{"compound": "MoFe4(101) slab", "space_group": "I4/m, tetragonal", "system": "7.9 Å thick film", "method": "r2SCAN", "remark": "doubtful", "electron work function [eV]": 4.23}
{"compound": "Heusler Co2MnGa", "system": "As_{Mn}, 12.5% As substitution", "method": "PBEsol+DMFT", "largest screened d-shell local moment in the paramagnetic phase [Bohr magnetons]": 3.336, "maximum short-time (τ = 0) d-shell moment [Bohr magnetons]": 3.536}
{"compound": "SrPd4Si", "space_group": "Pmma", "system": "neutral Sr interstitial, 24-atom cell", "method": "r2SCAN", "density of states within about 0.4 eV of the Fermi energy [states/eV per atom]": 0.385}
{"compound": "Hf5SnSb2", "space_group": "I4/mcm, tetragonal", "method": "MGGAC", "density of states within about 0.4 eV of the Fermi energy [states/eV per atom]": 0.648}
{"compound": "WMo3S7Se", "space_group": "Cm, monoclinic", "method": "rev-vdW-DF2", "theoretical max. energy gap near E_F [eV]": 0.850, "theoretical energy of the lowest unoccupied state relative to the highest occupied state [eV]": 0.850}
{"compound": "Ruddlesden–Popper NaPrTiO4(100) slab", "system": "9.3 Å thick film", "method": "PBEsol", "mean nearest-neighbor separation [angstrom]": 2.015, "slab thickness between the outermost nuclei [angstrom]": 7.968, "shortest interatomic distance [angstrom]": 1.721}
{"compound": "RbHg2InTe4(010) slab", "space_group": "I222, orthorhombic", "system": "13.2 Å thick film", "method": "HSE06", "theoretical E_g^dir [eV]": 2.447}
{"compound": "MgGa5", "space_group": "C2/m", "method": "PBEsol", "density of states within about 0.2 eV of the Fermi energy [states/eV per atom]": 0.351}
{"compound": "HfPt3Se5Te3", "space_group": "P3m1", "system": "S substituting for Te (site 2 of 3), 1 in 9", "method": "rVV10", "density of states within about 0.4 eV of the Fermi energy [states/eV per atom]": 0.331}
{"compound": "NiAs-type titanium monosulfide", "system": "Sn_{Ti}, 1-in-18 replacement", "method": "HSE06", "substitution energy E_sub [eV]": 5.42}
{"compound": "Ge2STe", "space_group": "Pmc2_1, orthorhombic", "system": "2D form, 1 monolayer", "method": "optB88-vdW", "remark": "doubtful", "E_vac − E_CBM [eV]": 3.51}
{"compound": "W5Ag2(100) slab", "space_group": "C2/m, monoclinic", "system": "9.2 Å thick film", "method": "SG4", "electron work function [eV]": 4.34}
{"compound": "Ti2Si3C5", "space_group": "Imm2, orthorhombic", "system": "N_{C} (next to 4 Si), 1-in-25 replacement", "method": "r2SCAN", "cell length a [angstrom]": 3.143, "cell length b [angstrom]": 16.39, "lattice parameter c [angstrom]": 4.399, "average nearest-neighbor distance at the 4-coordinate dopant site [angstrom]": 1.926, "atomic volume change ΔΩ/Ω_0 [%]": -0.538}
{"compound": "LaMnF5", "space_group": "C2/c, monoclinic", "method": "r2SCAN", "remark": "not the ground state", "largest local magnetic moment (spin contribution) [Bohr magnetons]": 4.381}
{"compound": "Na2InGaS4", "space_group": "I-4, tetragonal", "method": "HSEsol", "hole effective mass (harmonic mean over directions) [mₑ]": 0.670}
{"compound": "Ta3W2Mo3(100) slab", "space_group": "Immm, orthorhombic", "system": "8.0 Å thick film", "method": "BLYP", "electron work function [eV]": 3.09}